Simulation summary

formula & space group & method & reflectance (450 nm) [%] & reflectance (550 nm) [%] & reflectance (633 nm) [%] & reflectance (650 nm) [%] \\
\hline
RhCuSn$_{4}$ & I4$_{1}$/amd & r²SCAN & 61 & 66 & 67 & 67 \\